Simulation summary

## BaRh2Si2 in I4/mmm
r²SCAN results
Re εr at 633 nm wavelength: -1.5
imaginary permittivity ε″ at 633 nm: 13

## Ga2RhNiLa in P4/nmm, tetragonal
r²SCAN results
Re εr at 633 nm wavelength: -1.6
imaginary permittivity ε″ at 633 nm: 20

## Ir5Rh4Ni in P4/mmm, tetragonal
r²SCAN results
Re εr at 633 nm wavelength: -30
imaginary permittivity ε″ at 633 nm: 37

## EuOBr in P4/nmm
r²SCAN+rVV10 results
Re εr at 633 nm wavelength: 4.0
imaginary permittivity ε″ at 633 nm: 0.80

## In2PtNiMg4 in P-6m2, hexagonal
r²SCAN results
Re εr at 633 nm wavelength: -2.4
imaginary permittivity ε″ at 633 nm: 21

## AlCuCoZr in F-43m, cubic
r²SCAN results
Re εr at 633 nm wavelength: 1.8
imaginary permittivity ε″ at 633 nm: 15

## AuTa3C2 in P63/mmc, hexagonal
r²SCAN results
Re εr at 633 nm wavelength: -4.2
imaginary permittivity ε″ at 633 nm: 28

## Cu4Mg3Sc2 in P-3m1, trigonal
r²SCAN results
Re εr at 633 nm wavelength: -8.0
imaginary permittivity ε″ at 633 nm: 11